the study of a defect (r2SCAN, against HSE06's band edges) gives H at an interstitial site (H(i)) in O7 Pa2 Pb2 in Cmmm, #65 a formation energy of the defect with the Fermi level at mid-gap, under growth conditions that favour it of 0.51 eV.
the study of a defect (r2SCAN+rVV10, against HSE06's band edges) gives interstitial Be in Hg4BeSe5 in I-4 a formation energy of the defect with the Fermi level at mid-gap, under growth conditions that favour it of 0.67 eV and a formation energy of the interstitial with the Fermi level at midgap, referenced to the pure element of -0.71 eV.